DFT results

Task: estimate the DFT-r2SCAN result for Mg(HSeO3)2 (P2_1/c) (300 K).
Answer: 50% quantile of the κ_L-weighted phonon frequency distribution for a 100 nm grain size 62 cm^-1 and 90% quantile of the κ_L-weighted phonon frequency distribution for a 100 nm grain size 233 cm^-1

Task: estimate the DFT-r2SCAN result for KTlO2 (potassium thallium oxide) (R-3m) (300 K).
Answer: 50% quantile of the κ_L-weighted phonon frequency distribution for a 100 nm grain size 81 cm^-1 and 90% quantile of the κ_L-weighted phonon frequency distribution for a 100 nm grain size 184 cm^-1

Q: What does r2SCAN+rVV10 give for SrAl2As2 (strontium aluminum arsenide) (R-3m) (600 K)?
A: The 50% quantile of the κ_L-weighted phonon frequency distribution for a 100 nm grain size is 87 cm^-1 and the 90% quantile of the κ_L-weighted phonon frequency distribution for a 100 nm grain size is 145 cm^-1.

Task: estimate the r2SCAN+U result for MgFeGe2O6 (C2/c) (600 K).
Answer: 50% quantile of the κ_L-weighted phonon frequency distribution for a 100 nm grain size 84 cm^-1 and 90% quantile of the κ_L-weighted phonon frequency distribution for a 100 nm grain size 239 cm^-1

Q: What does r2SCAN+rVV10 give for h-BN (300 K)?
A: The 50% quantile of the κ_L-weighted phonon frequency distribution for a 100 nm grain size is 319 cm^-1 and the 90% quantile of the κ_L-weighted phonon frequency distribution for a 100 nm grain size is 750 cm^-1.

Q: What does r2SCAN+rVV10 give for MnAs2S4 (C2/m) (300 K)?
A: The 50% quantile of the κ_L-weighted phonon frequency distribution for a 100 nm grain size is 54 cm^-1 and the 90% quantile of the κ_L-weighted phonon frequency distribution for a 100 nm grain size is 159 cm^-1.

Q: What does r2SCAN+U give for Sr2MnTiO6 (strontium manganese titanium oxide) (P4/mmm) (300 K)?
A: The 50% quantile of the κ_L-weighted phonon frequency distribution for a 100 nm grain size is 176 cm^-1 and the 90% quantile of the κ_L-weighted phonon frequency distribution for a 100 nm grain size is 379 cm^-1.

Q: What does DFT-r2SCAN give for LaCrOS2 (Pnma) (600 K)?
A: The 50% quantile of the κ_L-weighted phonon frequency distribution for a 100 nm grain size is 80 cm^-1 and the 90% quantile of the κ_L-weighted phonon frequency distribution for a 100 nm grain size is 240 cm^-1.

Q: What does DFT-r2SCAN give for U2ZrS5 (uranium zirconium sulfide) (Pnma) (600 K)?
A: The 50% quantile of the κ_L-weighted phonon frequency distribution for a 100 nm grain size is 43 cm^-1 and the 90% quantile of the κ_L-weighted phonon frequency distribution for a 100 nm grain size is 108 cm^-1.

Q: What does r2SCAN+rVV10 give for CrSeS (P6_3mc) (600 K)?
A: The 50% quantile of the κ_L-weighted phonon frequency distribution for a 100 nm grain size is 82 cm^-1 and the 90% quantile of the κ_L-weighted phonon frequency distribution for a 100 nm grain size is 138 cm^-1.

Q: What does DFT-r2SCAN give for Zn3GaRhO6 (zinc gallium rhodium oxide) (R3m) (300 K)?
A: The 50% quantile of the κ_L-weighted phonon frequency distribution for a 100 nm grain size is 117 cm^-1 and the 90% quantile of the κ_L-weighted phonon frequency distribution for a 100 nm grain size is 225 cm^-1.

Q: What does DFT-r2SCAN give for SrGe2B2O8 (Pnma) (at 600 K)?
A: The 50% quantile of the κ_L-weighted phonon frequency distribution for a 100 nm grain size is 61 cm^-1 and the 90% quantile of the κ_L-weighted phonon frequency distribution for a 100 nm grain size is 264 cm^-1.